DFT results

Heusler Co2MnSi (Fm-3m, cubic) by r²SCAN+DMFT at 600 K with a fixed double counting, paramagnetic, with an assumed rate for phonons → paramagnet's Seebeck coefficient at 600 K by DMFT -25 μV/K